With r2SCAN+rVV10, we obtain for NOCl (space group P2$_1$/c, no. 14) a nearest neighbours (N–O) of 1.11 Å and a nearest neighbours (N–Cl) of 2.35 Å.

With r2SCAN, we obtain for V2MoGe (space group P42/mmc) a volume of 13.9 Å³ per atom.

Calculations on SrRh2Zn2 (space group I4/mmm) with r2SCAN yield a unscreened plasma energy of free electrons of 3.92 eV, a least unscreened plasma energy over polarisations of 3.31 eV, a lowest plasmon of 11.26 eV, a plasmonic quality −ε1/ε2 at 633 nm of 0.05, a sunlight absorbed by an opaque piece of 42 % and a daylight through a 10 nm film of 21 %.

With r2SCAN, we obtain for Gd$_3$CuO$_6$ (space group P$\bar{1}$, no. 2) a Curie Weiss temperature of -19 K.

With r2SCAN, we obtain for cubic Zr$_2$C a bulk modulus of 133 GPa.

Calculations on Ba$_2$NiPdZn$_6$ (space group Fm$\bar{3}$m, no. 225) with r2SCAN yield a mean Bader basin volume (Ba) of 27.5 Å³, a mean Bader basin volume (Ni) of 16.4 Å³, a mean Bader basin volume (Pd) of 23.5 Å³ and a mean Bader basin volume (Zn) of 21.1 Å³.

With r2SCAN+rVV10, we obtain for Fr$_3$Sb$_2$Cl$_9$ (space group P$\bar{3}$m1, no. 164) an electron mass (in the ab plane) of 1.0 m_e and an electron mass (along c) of 0.67 m_e.

With r2SCAN shifted to the HSE06 gap, we obtain for Ba2BiAmO6 (space group C2/m) a refractive index at 589 nm (along a) of 2.69, a refractive index at 589 nm (along b) of 2.88 and a refractive index at 589 nm (perpendicular to the ab plane) of 4.51.

Calculations on Ca$_7$Mg (space group I4/mmm, no. 139) with r2SCAN yield a states at the Fermi level of 1.08 per eV per atom.

With r2SCAN, we obtain for Cs2Tl3F5 (space group C2/m) a mean Bader charge (Cs) of 0.89 e, a mean Bader charge (Tl) of 0.81 e and a mean Bader charge (F) of -0.84 e.

With HSE06, we obtain for Fr$_2$SnCl$_4$ (space group I4/mmm, no. 139) a theoretical band gap of 2.03 eV.

Calculations on Sc$_6$MnSn$_2$ (space group P$\bar{6}$2m, no. 189) with r2SCAN yield a site moments (Mn) of -3.50 μB and a site moments (Sn) of -0.05 μB.

Calculations on Ga$_2$AlSn (space group R$\bar{3}$m, no. 166) with r2SCAN yield an interband ε2 (0.5 eV) of 112, an interband ε2 (0.75 eV) of 103, an interband ε2 (1 eV) of 83, an interband ε2 (1.25 eV) of 49, an interband ε2 (1.5 eV) of 43 and an interband ε2 (2 eV) of 24.

With r2SCAN shifted to the HSE06 gap + SOC, we obtain for K$_3$ICl$_2$ (space group P$\bar{3}$m1, no. 164) a refractive index at 589 nm (across c) of 1.65 and a refractive index at 589 nm (along c) of 1.66.

With r2SCAN, we obtain for Mg3Ti2TaN6 (space group C2/m) a mean Bader basin volume (Mg) of 4.6 Å³, a mean Bader basin volume (Ti) of 7.5 Å³, a mean Bader basin volume (Ta) of 9.7 Å³ and a mean Bader basin volume (N) of 13.6 Å³.

Calculations on Sc$_6$Ni$_7$Zn$_{16}$ (space group Fm$\bar{3}$m, no. 225) with r2SCAN yield a nearest neighbours (Ni–Zn) of 2.43 Å and a nearest neighbours (Sc–Zn) of 2.86 Å.